DFT results

B₆N₅As (space group No. 155) | HSE06@PBE | calculated direct band gap 2.463 eV